Simulation summary

Mo(110), with half a layer of O in threefold hollows (2×1), surface Mo atom (bonded to O and 10 Mo, and to N of the adsorbate; 1.0 Å below the adsorbate-free surface's top heavy atom) beside intact adsorbed 1,2,4-triazole, coverage 0.89 per nm²
functional: r2SCAN+rVV10
interatomic distance between bonded Mo and O atoms: 2.09 angstrom
shortest Mo-Mo bond distance: 2.61 angstrom
length of the longest molybdenum–molybdenum bond: 3.26 angstrom
r(Mo_surf–N_ads): 2.27 angstrom